Simulation summary

DFT-r2SCAN run on zinc-blende indium(III) phosphide in F-43m, no. 216, missing P atom next to a H interstitial defect, charge 0, C2v symmetry, atom: the defect's H, with 2 In as neighbours (remark: the cell may be too small; may depend on the cell's size and k-points) finished: single-atom (Einstein) wavenumber (stiffest axis, with all other atoms held) = 927 cm-1, single-atom (Einstein) wavenumber (middle axis, with all other atoms held) = 665 cm-1, single-atom (Einstein) wavenumber (softest axis, with all other atoms held) = 593 cm-1
DFT-r2SCAN run on h-BN in P63/mmc, Be on B's site next to N on B's site, at the measured lattice, charge +1, Cs symmetry, atom: the defect's Be, with 3 N as neighbours finished: single-atom (Einstein) wavenumber (stiffest axis, with all other atoms held) = 1118 cm-1, single-atom (Einstein) wavenumber (middle axis, with all other atoms held) = 943 cm-1, single-atom (Einstein) wavenumber (softest axis, with all other atoms held) = 349 cm-1
DFT-r2SCAN run on α-quartz germanium oxide, missing Ge atom next to a H interstitial defect, charge 0, C1 symmetry, atom: the defect's H, with 1 O as neighbours finished: single-atom (Einstein) wavenumber (stiffest axis, with all other atoms held) = 3554 cm-1, single-atom (Einstein) wavenumber (middle axis, with all other atoms held) = 860 cm-1, single-atom (Einstein) wavenumber (softest axis, with all other atoms held) = 514 cm-1
DFT-r2SCAN run on zinc-blende Si₀.₅Ge₀.₅, substitutional B impurity at the Ge site next to a substitutional P impurity at the Ge site, an ordered alloy, charge 0, Cs symmetry, atom: the defect's B, with 4 Si as neighbours finished: single-atom (Einstein) wavenumber (stiffest axis, with all other atoms held) = 553 cm-1, single-atom (Einstein) wavenumber (middle axis, with all other atoms held) = 546 cm-1, single-atom (Einstein) wavenumber (softest axis, with all other atoms held) = 521 cm-1
DFT-r2SCAN run on C-type yttrium(III) oxide, substitutional Al impurity at the Y site next to a substitutional N impurity at the O site, charge +2, C1 symmetry, atom: the defect's N, with 1 O, 1 Al and 1 Y as neighbours finished: single-atom (Einstein) wavenumber (stiffest axis, with all other atoms held) = 716 cm-1, single-atom (Einstein) wavenumber (middle axis, with all other atoms held) = 600 cm-1, single-atom (Einstein) wavenumber (softest axis, with all other atoms held) = 295 cm-1
DFT-r2SCAN run on m-zirconium oxide, substitutional Si impurity at the Zr site next to a missing Zr atom, charge -4, C1 symmetry, atom: the defect's Si, with 4 O and 1 Zr as neighbours finished: single-atom (Einstein) wavenumber (stiffest axis, with all other atoms held) = 763 cm-1, single-atom (Einstein) wavenumber (middle axis, with all other atoms held) = 673 cm-1, single-atom (Einstein) wavenumber (softest axis, with all other atoms held) = 516 cm-1
RPBE at r²SCAN's lattice run on cubic diamond (carbon), substitutional Al next to substitutional O, charge -1, Cs symmetry, atom: the defect's O, with 2 C and 1 Al as neighbours finished: single-atom (Einstein) wavenumber (stiffest axis, with all other atoms held) = 943 cm-1
DFT-r2SCAN run on wurtzite GaN in P63mc, Sn on Ga's site next to interstitial N, charge 0, C1 but nearly Cs symmetry, atom: the defect's N, with 1 N, 2 Ga and 1 Sn as neighbours finished: single-atom (Einstein) wavenumber (stiffest axis, with all other atoms held) = 838 cm-1, single-atom (Einstein) wavenumber (middle axis, with all other atoms held) = 499 cm-1, single-atom (Einstein) wavenumber (softest axis, with all other atoms held) = 474 cm-1